Calculated properties

amorphous AlF3 (a-AlF3), reaction Al* + F* + Ga(NMe2)3(g) → Al(NMe2)* + GaF(NMe2)2(g) at a top Al atom (originally bonded to 5 F), 1.39 nm² cell; rev-vdW-DF2//r2SCAN+rVV10 (remark: not checked against measurements; one site of one small amorphous model); reaction energy of the ligand's uptake 0.22 eV
amorphous In-Ga oxide (In:Ga = 1:2), In atom (neighbours O at 2.05, 2.12, 2.13, 2.13 and 2.32 Å; nearest metal In at 3.35 Å; 3.89 Å from the defect) at an O vacancy holding one H (charge 0; as H on metal; the missing O was bonded to 3 In and 1 Ga; nearest metals Ga at 1.8 Å, In at 2.2 Å, In at 2.4 Å, In at 2.8 Å and Ga at 3.0 Å); DFT (r2SCAN) (remark: a learned potential made the glass; this form is never the stable one in HSE06); net s spin on the atom (in its PAW sphere) 0.003 electrons; net p spin on the atom (in its PAW sphere) 0.002 electrons; net d spin on the atom (in its PAW sphere) 0.000 electrons
gaseous TeBr⁺, triplet, cation of: tellurium monobromide; r2SCAN-D4//ωB97X-D3(BJ) (remark: the singlet is spin-contaminated, so the true gap is probably about twice this); electronic energy of the singlet relative to the triplet 0.28 eV
ZrO2 (polar orthorhombic, Pca2_1) co-doped with Al on 6.25% and Y on 6.25% of cation sites, with charge-compensating vacancies on 3.12% of the O sublattice, stress-free, one quasi-random Zr28Al2Y2O62 cell, uniform polarization reversal through the tetragonal structure; r2SCAN+rVV10 (remark: not checked against measurements; a more distorted form of the stress-free polar phase is lower; the tetragonal structure is distorted; the reversed state isn't stable); barrier to reach the tetragonal phase 14.8 meV per formula unit
clean alpha-Al2O3 (0001), etch step CH2F2(g) → CH2F (on 1 O) + F (on 1 Al) (CH2F2 breaking its C-F bond), 1.37 nm² cell; r2SCAN+rVV10 (remark: not checked against measurements); adsorption energy before reaction (negative if bound) -0.96 eV; reaction energy (from the separated reactants to the product) -2.14 eV
amorphous In-Zn oxide (In:Zn = 5:1), O atom (bonded to 3 In and 1 Zn at 1.92 to 2.31 Å), defect-free, quenched sample 2; HSE06 on r2SCAN geometries (remark: such values missed their lab check; a learned potential made the glass); quadrupole coupling C_Q of ¹⁷O -2.58 MHz
the gas-phase ion-pair formation e⁻ + SiCl3(NEt2) → SiCl3⁻ + NEt2⁺ (rearranged) + e⁻; r2SCAN-D4//ωB97X-D3(BJ) (remark: not checked against measurements); thermochemical threshold energy at 0 K 6.33 eV
dissociative electron attachment to gas-phase P(SH)2 forming SH⁻ and P(SH); ωB97M-V//ωB97X-D3(BJ) (remark: not checked against measurements; a ground state's spin is unsure); thermochemical threshold energy at 0 K 0.54 eV